Computed values

r²SCAN ΔSCF predicts that an In atom (neighbours O at 2.08, 2.10, 2.12 and 2.15 Å; H at 1.98 Å; nearest metal Zn at 2.82 Å; 1.98 Å from the defect) at an O vacancy holding one H (charge +1; as H on metal; the missing O was bonded to 2 In, 1 Ga and 1 Zn; nearest metals In at 2.0 Å, In at 2.1 Å, Ga at 2.7 Å, Zn at 2.9 Å and Zn at 3.0 Å) in amorphous In-Ga-Zn oxide (In:Ga:Zn = 3:2:1) (remark: not checked against measurements; a learned potential made the glass; without the cell's charged background, about 0.2 eV higher per unit of positive charge) has an In 3d XPS binding energy shift vs. the mean over In atoms in the defect-free film of -0.25 eV.